| crystal | case | method | remark | result |
|---|---|---|---|---|
| gaseous GeMe3(NSi2H6)⁺ | doublet, cation of: (disilylamino)trimethylgermane | ωB97X-D3(BJ) | - | max Hirshfeld ρ$_{spin}$ on one CH₃ ligand 0.03; Hirshfeld spin population on the disilylamido ligand 0.91 |
| gaseous GeMe3(acac)⁻ | doublet, anion of: (acetylacetonato)trimethylgermane | ωB97X-D3(BJ) | the ion is at best metastable | max Hirshfeld ρ$_{spin}$ on one CH₃ ligand 0.01; Hirshfeld spin population on the acetylacetonato ligand 0.97 |
| gaseous SnMe3(SiMe3)⁻ | doublet, anion of: trimethyl(trimethylsilyl)tin | ωB97X-D3(BJ) | the ion is at best metastable | max Hirshfeld ρ$_{spin}$ on one CH₃ ligand 0.22; Hirshfeld spin population on the trimethylsilyl ligand 0.37 |
| gaseous SnMe3Cl⁺ | doublet, cation of: chlorotrimethyltin | ωB97X-D3(BJ) | - | max Hirshfeld ρ$_{spin}$ on one CH₃ ligand 0.71; Hirshfeld spin population ρ$_{spin}$(Cl) 0.05 |
| gaseous GaMe2(dmae)⁺ | doublet, cation of: (2-dimethylaminoethoxo)dimethylgallium | ωB97X-D3(BJ) | - | max Hirshfeld ρ$_{spin}$ on one CH₃ ligand 0.71; Hirshfeld spin population on the 2-dimethylaminoethoxo ligand 0.11 |
| gaseous GaMe2(OH)⁻ | doublet, anion of: hydroxodimethylgallium | ωB97X-D3(BJ) | the ion is at best metastable | max Hirshfeld ρ$_{spin}$ on one CH₃ ligand 0.12; integrated spin density on the OH ligand (Hirshfeld partitioning) 0.07 |
| gaseous AlMe2(O2CH)⁺ | doublet, cation of: (formato)dimethylaluminium | ωB97X-D3(BJ) | - | max Hirshfeld ρ$_{spin}$ on one CH₃ ligand 0.71; Hirshfeld spin population on the formato ligand 0.01 |
| gaseous AlMe2Cl⁺ | doublet, cation of: chlorodimethylaluminium (DMAC) | ωB97X-D3(BJ) | - | max Hirshfeld ρ$_{spin}$ on one CH₃ ligand 0.69; Hirshfeld spin population ρ$_{spin}$(Cl) 0.03 |
| gaseous InMe2F⁺ | doublet, cation of: fluorodimethylindium | ωB97X-D3(BJ) | - | max Hirshfeld ρ$_{spin}$ on one CH₃ ligand 0.73; Hirshfeld spin population ρ$_{spin}$(F) 0.04 |
| gaseous SnMe3(NSi2H6)⁻ | doublet, anion of: (disilylamido)trimethyltin | ωB97X-D3(BJ) | the ion is at best metastable | max Hirshfeld ρ$_{spin}$ on one CH₃ ligand 0.22; Hirshfeld spin population on the disilylamido ligand 0.23 |
| gaseous AlMe3(NHMe2)⁺ | doublet, cation of: (dimethylamine)trimethylaluminium | ωB97X-D3(BJ) | - | max Hirshfeld ρ$_{spin}$ on one CH₃ ligand 0.77; Hirshfeld spin population on the dimethylamine ligand 0.01 |
| gaseous SnMe3Br⁺ | doublet, cation of: bromotrimethyltin | ωB97X-D3(BJ) | - | max Hirshfeld ρ$_{spin}$ on one CH₃ ligand 0.70; Hirshfeld spin population ρ$_{spin}$(Br) 0.07 |
| gaseous InMe3(thf)⁺ | doublet, cation of: trimethyl(tetrahydrofuran)indium | ωB97X-D3(BJ) | - | max Hirshfeld ρ$_{spin}$ on one CH₃ ligand 0.80; Hirshfeld spin population on the tetrahydrofuran ligand 0.01 |
| gaseous BMe3(PH3)⁺ | doublet, cation of: trimethyl(phosphine)boron | ωB97X-D3(BJ) | - | max Hirshfeld ρ$_{spin}$ on one CH₃ ligand 0.66; integrated Hirshfeld spin density on the phosphine ligand 0.04 |
| gaseous AlMe3(thf)⁺ | doublet, cation of: trimethyl(tetrahydrofuran)aluminium | ωB97X-D3(BJ) | - | max Hirshfeld ρ$_{spin}$ on one CH₃ ligand 0.77; Hirshfeld spin population on the tetrahydrofuran ligand 0.01 |
| gaseous GaMe2(acac)⁺ | doublet, cation of: (acetylacetonato)dimethylgallium | ωB97X-D3(BJ) | - | max Hirshfeld ρ$_{spin}$ on one CH₃ ligand 0.72; Hirshfeld spin population on the acetylacetonato ligand 0.07 |